First-principles data

Crystal; System; Method; Remark; Reaction energy for Al doping that consumes corundum and H2O and yields monoclinic HfO2 [eV per Al]
unsupported (101) nanosheet comprising 6 cationic layers of t-HfO2 (P42/nmc); indexed on a 3.6 × 3.6 × 5.2 Å cell, with 2 H2O taken up on each face, doped with 1 Al for Hf and 1 interstitial H per 45 Å² cell, dopants in the second cation layer at the face with the lower vacuum level before doping; r²SCAN+rVV10; "not checked against measurements; the doped film is only metastable"; 0.447